DFT results

GGA-PBE gives TmPd2Pb in Fm-3m a ΔE$_{f}$ of -0.70 eV atom⁻¹.

GGA-PBE gives LiCaSb in Pnma, orthorhombic a ΔE$_{f}$ of -0.96 eV atom⁻¹.

r2SCAN meta-GGA gives niobium iron antimonide half-Heusler a ΔE$_{f}$ of -0.26 eV atom⁻¹.

r2SCAN+U gives K$_{2}$Ag$_{4}$Cr$_{3}$O$_{12}$ in P1, triclinic a ΔE$_{f}$ of -1.42 eV atom⁻¹.

HSEsol gives MgCdSiS$_{4}$ in I-4, tetragonal a ΔE$_{f}$ of -1.00 eV atom⁻¹.

r2SCAN meta-GGA gives Rh2BeGe in Fm-3m a ΔE$_{f}$ of -0.59 eV atom⁻¹.

r2SCAN+rVV10 predicts that alpha-silver vanadium trioxide has a ΔE$_{f}$ of -1.86 eV atom⁻¹.

r2SCAN meta-GGA gives UNiAs$_{2}$ in P4/nmm, tetragonal a ΔE$_{f}$ of -0.77 eV atom⁻¹.

r2SCAN meta-GGA gives ScCoSb in Pnma, orthorhombic (non-spin-polarized) a ΔE$_{f}$ of -0.59 eV atom⁻¹.

r2SCAN meta-GGA gives Nb$_{4}$Ir$_{4}$Ga$_{5}$ in P-43m, cubic a ΔE$_{f}$ of -0.54 eV atom⁻¹.

r2SCAN+rVV10 predicts that TlHg$_{3}$O$_{2}$F$_{3}$ in R-3m, rhombohedral has a ΔE$_{f}$ of -1.15 eV atom⁻¹.

r2SCAN meta-GGA predicts that YCoC$_{2}$ in Cc, monoclinic has a ΔE$_{f}$ of -0.39 eV atom⁻¹.

r2SCAN meta-GGA predicts that Y$_{3}$Mg in Pm-3m, cubic has a ΔE$_{f}$ of 0.04 eV atom⁻¹.

r2SCAN meta-GGA predicts that Ra$_{3}$PbO$_{5}$ in P4/ncc, tetragonal has a ΔE$_{f}$ of -2.15 eV atom⁻¹.

r2SCAN meta-GGA predicts that beta-lead orthophosphate has a ΔE$_{f}$ of -2.05 eV atom⁻¹. Measurements on Pb3(PO4)2 (C2/c) find a formation enthalpy of -620.3 kcal/mol (single crystal, 298 K).

r2SCAN meta-GGA gives NaNb3Se6 in P-62m a ΔE$_{f}$ of -1.12 eV atom⁻¹.

GGA-PBEsol gives Tb$_{6}$OsIr in P2$_{1}$/m, monoclinic a ΔE$_{f}$ of -0.37 eV atom⁻¹.

r2SCAN meta-GGA gives KNiO$_{3}$ in P6$_{3}$/mmc, hexagonal a ΔE$_{f}$ of -1.00 eV atom⁻¹.

r2SCAN meta-GGA predicts that BaMg$_{2}$Sb$_{2}$ in P-3m1, trigonal has a ΔE$_{f}$ of -0.97 eV atom⁻¹.

r2SCAN meta-GGA gives Sr2AuBi in Fm-3m a ΔE$_{f}$ of -0.98 eV atom⁻¹.

GGA-PBE gives Ce$_{2}$PtIn$_{8}$ in P4/mmm, tetragonal a ΔE$_{f}$ of -0.45 eV atom⁻¹.

r2SCAN meta-GGA gives MnBeSb in R3m, rhombohedral a ΔE$_{f}$ of 0.15 eV atom⁻¹.

GGA-PBE gives hafnium monoboride (HfB) in Cmcm, orthorhombic a ΔE$_{f}$ of -0.71 eV atom⁻¹. Experiment gives HfB (phase not stated) a formation enthalpy of -47 kcal/mol, or -1.02 eV/atom (298 K).

GGA-PBE gives Tm2Ag5In in I41/amd (no spin) a ΔE$_{f}$ of -0.29 eV atom⁻¹.

r2SCAN meta-GGA predicts that ScMoOs$_{2}$B$_{2}$ in P-62m, hexagonal has a ΔE$_{f}$ of -0.58 eV atom⁻¹.

r2SCAN meta-GGA gives Sr2ZrO4 in Cmce a ΔE$_{f}$ of -3.40 eV atom⁻¹.

r2SCAN meta-GGA gives Nb$_{4}$WSi$_{3}$ in I4/mcm, tetragonal a ΔE$_{f}$ of -0.63 eV atom⁻¹.

r2SCAN meta-GGA gives Li$_{4}$CuCl$_{5}$ in P2/m, monoclinic a ΔE$_{f}$ of -1.75 eV atom⁻¹.

r2SCAN meta-GGA gives RaPtO3 in P63mc a ΔE$_{f}$ of -1.67 eV atom⁻¹.

r2SCAN0 gives KPF6 in R-3 a ΔE$_{f}$ of -3.12 eV atom⁻¹. In the lab, KPF6 (phase not stated) shows a formation enthalpy of -2350.6 kJ/mol.

r2SCAN meta-GGA predicts that Ti$_{4}$Ni$_{7}$In$_{4}$ in P-43m, cubic has a ΔE$_{f}$ of -0.34 eV atom⁻¹.

GGA-PBE predicts that rhombohedral aluminium carbide in R-3m, rhombohedral has a ΔE$_{f}$ of -0.09 eV atom⁻¹. In the lab, it shows a formation enthalpy of -215.8 kJ/mol (298 K).